Formula  Space group  Theory  Result
trigonal Mg3Ag4In2Ga2  P-3m1  r²SCAN  elastic constant (C11) 103 GPa; elastic constant (C12) 57.4 GPa; elastic constant (C13) 46.1 GPa; elastic constant (C33) 78.8 GPa; elastic constant (C44) 11.0 GPa; elastic constant (C14) 0.9 GPa
orthorhombic Zr5TaRu6  Immm  r²SCAN  elastic constant (C11) 311 GPa; elastic constant (C12) 129 GPa; elastic constant (C13) 169 GPa; elastic constant (C22) 355 GPa; elastic constant (C23) 127 GPa; elastic constant (C33) 312 GPa
monoclinic Bi5Ru2O12  C2/m  r²SCAN  elastic constant (C46) 4.6 GPa
orthorhombic CaAgF3  Pnma  r²SCAN  elastic constant (C11) 112 GPa; elastic constant (C12) 49.5 GPa; elastic constant (C13) 68.7 GPa; elastic constant (C22) 98.4 GPa; elastic constant (C23) 47.1 GPa; elastic constant (C33) 89.3 GPa
BaCu2(PO4)2  P-1  r²SCAN  elastic constant (C24) -16.4 GPa; elastic constant (C25) 3.5 GPa; elastic constant (C26) 18.4 GPa; elastic constant (C34) -6.0 GPa; elastic constant (C35) 12.4 GPa; elastic constant (C36) 8.5 GPa
monoclinic Sr2Pd6Ge  C2/m  r²SCAN  elastic constant (C46) -5.4 GPa
monoclinic RbLu(SO4)2  P2/c  r²SCAN  elastic constant (C11) 63.4 GPa; elastic constant (C12) 30.9 GPa; elastic constant (C13) 13.0 GPa; elastic constant (C22) 98.5 GPa; elastic constant (C23) 22.7 GPa; elastic constant (C33) 65.4 GPa
cubic ThB6  Pm-3m  r²SCAN  elastic constant (C11) 534 GPa; elastic constant (C12) 38.4 GPa; elastic constant (C44) 78.2 GPa
monoclinic Sr3Mg2In4  C2/m  r²SCAN  elastic constant (C46) -4.8 GPa
cubic Rh7Ge  Fm-3m  r²SCAN  elastic constant (C11) 385 GPa; elastic constant (C12) 202 GPa; elastic constant (C44) 167 GPa
orthorhombic Sr4Ga3Si  Pmm2  r²SCAN  elastic constant (C11) 75.1 GPa; elastic constant (C12) 16.0 GPa; elastic constant (C13) 21.7 GPa; elastic constant (C22) 56.0 GPa; elastic constant (C23) 29.0 GPa; elastic constant (C33) 49.1 GPa
orthorhombic SmRhIn2  Cmcm  r²SCAN  elastic constant (C11) 136 GPa; elastic constant (C12) 67.6 GPa; elastic constant (C13) 94.3 GPa; elastic constant (C22) 131 GPa; elastic constant (C23) 73.0 GPa; elastic constant (C33) 109 GPa
orthorhombic TbSb2  Cmce  r2SCAN+rVV10  elastic constant (C44) 35.6 GPa; elastic constant (C55) 25.7 GPa; elastic constant (C66) 25.8 GPa
tetragonal Zn2InGa2  I4/mmm  r²SCAN  elastic constant (C11) 87.9 GPa; elastic constant (C12) 46.2 GPa; elastic constant (C13) 34.9 GPa; elastic constant (C33) 134 GPa; elastic constant (C44) 32.7 GPa; elastic constant (C66) 11.4 GPa
orthorhombic (O2)Bi2F6  Cmce  r2SCAN+rVV10  elastic constant (C11) 131 GPa; elastic constant (C12) -1.4 GPa; elastic constant (C13) 5.9 GPa; elastic constant (C22) 23.0 GPa; elastic constant (C23) 12.1 GPa; elastic constant (C33) 84.4 GPa
LiCo2O4  C2/c  r2SCAN+U  elastic constant (C46) 3.0 GPa